DFT results

| Formula | Theory | Remark | Result |
|---|---|---|---|
| CH₃CH₂OH* → CH₂CH₂OH* + H* on Ru(0001) | harmonic transition-state theory on optB88-vdW//rev-vdW-DF2 | the same calculation in rev-vdW-DF2 missed its lab check on barriers | log10 of the forward rate constant in s⁻¹ at 200 °C 5.8; log10 of the forward rate constant in s⁻¹ at 300 °C 6.9; log10 of the forward rate constant in s⁻¹ at 400 °C 7.7; log10(k_rev/s⁻¹) at 300 °C, per site at unit coverages 6.1; common logarithm of the reaction probability per molecule striking the surface from the gas at 300 °C -2.1 |
| reaction MoCpN* → MoN* + (Cp)* on Mo(111) | harmonic transition-state theory on rev-vdW-DF2 | this method missed its lab check on barriers; DFT didn't follow the whole path | log10 of the forward rate constant in s⁻¹ at 200 °C 2.9; log10 of the forward rate constant in s⁻¹ at 300 °C 4.6; log10 of the forward rate constant in s⁻¹ at 400 °C 5.9; log10(k_rev/s⁻¹) at 300 °C, per site at unit coverages 8.3 |